First-principles data

Calculations on Nb₄W [I4/m] (+1.5% biaxial strain in the (001) plane) with HSE (remark: doubtful: the k-mesh, or the interpolation on it, may be too coarse) yield a wavenumber of the lowest-lying optical phonon at the Brillouin zone centre (negative if imaginary) of 135.0 cm^-1.
Calculations on Na₂MgSiSe₄ [I4̄2m] with PBEsol+D4 yield a wavenumber of the lowest-lying optical phonon at the Brillouin zone centre (negative if imaginary) of 84.30 cm^-1, a ⟨ε_∞⟩ of 5.961, an orientationally averaged refractive index in the long-wavelength limit of 2.442 and a birefringence Δn (n_e − n_o) of 0.154.
With GGA-PBEsol, we obtain for ordered Ca₀.₂₅Sr₀.₇₅S [P4/mmm] (+3% biaxial strain in the (100) plane, other dimensions held) a wavenumber of the lowest-lying optical phonon at the Brillouin zone centre (negative if imaginary) of 61.57 cm^-1, a ⟨ε_∞⟩ of 4.810 and an orientationally averaged refractive index in the long-wavelength limit of 2.193.
Calculations on Ni₃In [P6₃/mmc] (-2.4% uniaxial strain along [1-100], other dimensions held) with PET-OMat-S (machine-learned potential) yield a wavenumber of the lowest-lying optical phonon at the Brillouin zone centre (negative if imaginary) of 86.25 cm^-1.
Calculations on Nd₃SrN [Pm3̄m] with HSE yield a wavenumber of the lowest-lying optical phonon at the Brillouin zone centre (negative if imaginary) of -143.4 cm^-1.
Calculations on TiZnBi [I4/mmm] with LDA yield a wavenumber of the lowest-lying optical phonon at the Brillouin zone centre (negative if imaginary) of 68.83 cm^-1.
Calculations on Mg₂Cd₂HgSeTe₄ [Cm] (-3% biaxial strain in the (010) plane) with PET-MAD-S 1.6+D3(BJ) (machine-learned potential) yield a wavenumber of the lowest-lying optical phonon at the Brillouin zone centre (negative if imaginary) of 22.16 cm^-1.
Calculations on CdInAsTe [R3m] with GGA-PBEsol yield a wavenumber of the lowest-lying optical phonon at the Brillouin zone centre (negative if imaginary) of 32.53 cm^-1.
Calculations on Rb₃AgI₄ [Cmmm] with GGA-PBEsol yield a wavenumber of the lowest-lying optical phonon at the Brillouin zone centre (negative if imaginary) of -46.21 cm^-1, a ⟨ε_∞⟩ of 3.432 and an orientationally averaged refractive index in the long-wavelength limit of 1.852.
Calculations on InGa7As8 [R3m] with r²SCAN yield a wavenumber of the lowest-lying optical phonon at the Brillouin zone centre (negative if imaginary) of 30.24 cm^-1, an average κ_L at 300 K of 22.42 W/m-K, a κ_lat ⊥ c at 300 K of 25.72 W/m-K, a lattice thermal conductivity κ_L along c at 300 K of 15.80 W/m-K and a directionally averaged lattice thermal conductivity at 300 K without isotope scattering of 22.78 W/m-K.
Calculations on Cu₂In₂SO₃ [Cm] with r²SCAN yield a wavenumber of the lowest-lying optical phonon at the Brillouin zone centre (negative if imaginary) of 65.65 cm^-1.
With LDA, we obtain for SrAuAs [P6₃/mmc] (remark: doubtful: differences from other cells or methods may come from unequal k-meshes, smearings or other settings) a wavenumber of the lowest-lying optical phonon at the Brillouin zone centre (negative if imaginary) of 45.50 cm^-1.
With AM05, we obtain for ordered AlAs₀.₅Sb₀.₅ [P4/nmm] a wavenumber of the lowest-lying optical phonon at the Brillouin zone centre (negative if imaginary) of 50.36 cm^-1.
Calculations on Ti₆AgGa [P6̄m2] with GGA-PBEsol yield a wavenumber of the lowest-lying optical phonon at the Brillouin zone centre (negative if imaginary) of 102.2 cm^-1.
Calculations on Al₅N₂P₂As [Imm2] with r²SCAN yield a wavenumber of the lowest-lying optical phonon at the Brillouin zone centre (negative if imaginary) of 96.13 cm^-1.
With SG4, we obtain for In₅GaP₄Sb₂ [C222] (+0.5% uniaxial strain along [010]) a wavenumber of the lowest-lying optical phonon at the Brillouin zone centre (negative if imaginary) of 39.28 cm^-1.
With N12, we obtain for ordered InAs₀.₇₅Sb₀.₂₅ [R3m] (-1.5% biaxial strain in the (0001) plane, other dimensions held) a wavenumber of the lowest-lying optical phonon at the Brillouin zone centre (negative if imaginary) of 30.96 cm^-1.
Calculations on Ta₂W₄Mo [R3̄m] with GGA-PBEsol yield a wavenumber of the lowest-lying optical phonon at the Brillouin zone centre (negative if imaginary) of 133.5 cm^-1, a phonon-induced electrical resistivity parallel to the basal plane at 300 K of 4.297 μΩ-cm, a 300 K lattice-scattering resistivity along c of 5.226 μΩ-cm, a λ of 0.190 and an electron mean free path at 300 K of 22.74 nm.
With GGA-PBEsol, we obtain for Al₄N₃P [Cm] (+2.25% shear strain between [010] and [100]) a wavenumber of the lowest-lying optical phonon at the Brillouin zone centre (negative if imaginary) of 140.5 cm^-1.
With optPBE-vdW, we obtain for CrB-type YSi [Cmcm] (-4.5% uniaxial strain along [010]) a wavenumber of the lowest-lying optical phonon at the Brillouin zone centre (negative if imaginary) of 151.2 cm^-1.
Calculations on TaZrS3Te [P3m1] (on the lattice of TaMoS3Te) with rVV10 yield a wavenumber of the lowest-lying optical phonon at the Brillouin zone centre (negative if imaginary) of 23.19 cm^-1.
With r²SCAN, we obtain for SnZn₄S₅ [Imm2] (on the lattice of SnZn4Se5) a wavenumber of the lowest-lying optical phonon at the Brillouin zone centre (negative if imaginary) of -114.0 cm^-1.
With HISS, we obtain for SbAlF6 [R-3] a wavenumber of the lowest-lying optical phonon at the Brillouin zone centre (negative if imaginary) of 66.29 cm^-1.
Calculations on Ti2ZnN [P63/mmc] with CHGNet 0.3.0 (machine-learned potential) yield a wavenumber of the lowest-lying optical phonon at the Brillouin zone centre (negative if imaginary) of 26.97 cm^-1.
Calculations on Ba₃SrNb₂O₉ [P3̄m1] with GGA-PBEsol yield a wavenumber of the lowest-lying optical phonon at the Brillouin zone centre (negative if imaginary) of -106.4 cm^-1, a ⟨ε_∞⟩ of 4.580, an orientationally averaged refractive index in the long-wavelength limit of 2.140 and a birefringence Δn (n_e − n_o) of -0.109.
Calculations on La₄Se₃O₄ [Amm2] (-0.8% biaxial strain in the (010) plane) with GGA-PBEsol yield a wavenumber of the lowest-lying optical phonon at the Brillouin zone centre (negative if imaginary) of 30.15 cm^-1.
With Stillinger-Weber (force field), we obtain for Cd₂Hg₃STe₄ [Cm] (-1.6% uniaxial strain along [010]) a wavenumber of the lowest-lying optical phonon at the Brillouin zone centre (negative if imaginary) of 37.46 cm^-1.
Calculations on Cs₃TaSe₂Po₂ [Fmm2] with HSE yield a wavenumber of the lowest-lying optical phonon at the Brillouin zone centre (negative if imaginary) of 25.83 cm^-1.
With MACE-MPA-0+D3(BJ) (machine-learned potential), we obtain for GeF4 [I-43m] (at 3 GPa) a wavenumber of the lowest-lying optical phonon at the Brillouin zone centre (negative if imaginary) of 146.4 cm^-1.
With GGA-PBEsol, we obtain for YGaAlN3 [P63mc] a wavenumber of the lowest-lying optical phonon at the Brillouin zone centre (negative if imaginary) of 22.64 cm^-1, a ⟨ε_∞⟩ of 6.421, an average κ_L at 300 K of 30.79 W/m-K, a κ_lat ⊥ c at 300 K of 40.37 W/m-K, a lattice thermal conductivity κ_L along c at 300 K of 11.64 W/m-K and a directionally averaged lattice thermal conductivity at 300 K without isotope scattering of 31.37 W/m-K.
Calculations on Pd2AgGa2 [P-3m1] with HSE yield a wavenumber of the lowest-lying optical phonon at the Brillouin zone centre (negative if imaginary) of 77.60 cm^-1.
With PET-MAD-S 1.6 (machine-learned potential), we obtain for B₂NP [I4̄2d] a wavenumber of the lowest-lying optical phonon at the Brillouin zone centre (negative if imaginary) of 408.7 cm^-1, an average κ_L at 300 K of 173.6 W/m-K, a κ_lat ⊥ c at 300 K of 181.6 W/m-K, a lattice thermal conductivity κ_L along c at 300 K of 157.6 W/m-K and a directionally averaged lattice thermal conductivity at 300 K without isotope scattering of 185.3 W/m-K.